We ran DFT (r2SCAN) on Hg2WO4 [C2/c] and found that its calculated band gap volume deformation potential is 3.90 eV and its calculated V(∂Eg^dir/∂V) is 4.26 eV.
We ran r2SCAN+U on Sr2CoCO3F5 [P21/c] and found that its energy above the hull (EAH) is 37 meV per atom and its density is 4.20 g/cc.
When K2PdO6H6 [R-3] is calculated with DFT (r2SCAN), the me* (∥ ab) is 1.4 m_e and the electron effective mass along the c axis is 0.98 m_e.
When ScAgGa [Imm2] is calculated with DFT (r2SCAN), the avg. Bader vol. (Sc) is 12.0 Å3, the avg. Bader vol. (Ag) is 23.1 Å3 and the avg. Bader vol. (Ga) is 20.3 Å3.